Calculated properties

| crystal | symmetry | system | functional | lowest zone-center optical phonon frequency (negative if imaginary) [cm-1] |
|---|---|---|---|---|
| WCoAl5 | P4/mmm | - | hybrid DFT (HSE06) | 131.9 |
| BaSnN2 | No. 129 | - | DFT (PBEsol) | 79.29 |
| Mn3Co4Si | No. 139 | - | PET-OMat-S (machine-learned potential) | 180.9 |
| MgGa2Se4 | No. 227 | - | hybrid DFT (HSE06) | 56.40 |
| ZrSnSSe3 | No. 156 | under an applied pressure of 1.5 GPa | r2SCAN+D3(BJ) | 29.08 |
| fluorite-type NiSi2 | - | shear strain of +2.25% between the [110] and [001] directions | DFT (PBEsol) | 300.6 |
| CoSnO3 | No. 148 | - | rigid-ion Morse (force field) | 134.3 |
| C11b MoGe2 | - | - | PET-OMat-S (machine-learned potential) | 173.5 |